r2SCAN run on orthorhombic ZnGeN2, +2% axial strain in the [100] direction finished: lowest q = 0 optical phonon frequency ν_opt (minus sign if imaginary) = 129.9 1/cm, average ε∞ = 5.566, long-wavelength refractive index n∞ averaged over polarisation directions = 2.359 [measured: ZnGeN2 (Pna21): refractive index 2.46 (film, at 632.8 nm, along c, ellipsometry)]
PBEsol run on Mg2GeO4 (Imma), under 12 GPa pressure finished: lowest q = 0 optical phonon frequency ν_opt (minus sign if imaginary) = 156.2 1/cm, average ε∞ = 3.388, long-wavelength refractive index n∞ averaged over polarisation directions = 1.841 [measured: Mg2GeO4 (spinel, Fd-3m) at ambient pressure: refractive index 1.768 (at 589 nm)]
PET-OMAD-S (machine-learned potential) run on MgPb3SnS5 (R3m), -1.2% axial strain in the [0001] direction finished: lowest q = 0 optical phonon frequency ν_opt (minus sign if imaginary) = 34.54 1/cm
PBEsol run on Ga2AlN2As (P3m1), under 2 GPa pressure finished: lowest q = 0 optical phonon frequency ν_opt (minus sign if imaginary) = 36.98 1/cm
HSE06 run on L12 PtCu3, +1% axial strain in the [110] direction finished: lowest q = 0 optical phonon frequency ν_opt (minus sign if imaginary) = 136.2 1/cm
PBEsol run on Ag2HgGeTe4 (I-42m), on the lattice of Ag2HgSnTe4 finished: lowest q = 0 optical phonon frequency ν_opt (minus sign if imaginary) = 28.95 1/cm
r2SCAN run on ZrGaAl2 (I4/mmm), under 20 GPa pressure finished: lowest q = 0 optical phonon frequency ν_opt (minus sign if imaginary) = 97.89 1/cm
r2SCAN+D3(BJ) run on TaWSe3S (Pm), +0.75% biaxial strain in the (001) plane finished: lowest q = 0 optical phonon frequency ν_opt (minus sign if imaginary) = 61.28 1/cm